DFT-HSE06 run on ordered Hf0.5Zr0.5O2 (Pc, no. 7), gallium–tungsten complex (Ga(Hf)–W(Hf)), polar orthorhombic phase, Hf and Zr in alternate (001) planes, charge -2, spin 3/2, about C1 symmetry, nucleus: W with 6 O at 2.05 to 2.20 Å, part of the defect and with the most spin (remark: transition-metal guests' couplings missed their lab check; much of the isotropic part may be the PAW potential's error; the PAW potential made test molecules' isotropic parts too large; the orbital term is left out, and may be large; the isotropic part lacks core polarization; in a test radical the isotropic part was over 25% off the all-electron value) finished: isotropic ¹⁸³W hyperfine coupling a = -144 MHz
DFT-HSE06 run on monoclinic HfO2 (P21/c), Sc on Hf's site next to W on Hf's site, charge 0, spin 1/2, about C1 symmetry, nucleus: W with 7 O at 1.90 to 2.22 Å, part of the defect and with the most spin (remark: transition-metal guests' couplings missed their lab check; much of the isotropic part may be the PAW potential's error; the PAW potential made test molecules' isotropic parts too large; the orbital term is left out, and may be large; the isotropic part lacks core polarization; in a test radical the isotropic part was over 25% off the all-electron value) finished: isotropic ¹⁸³W hyperfine coupling a = -173 MHz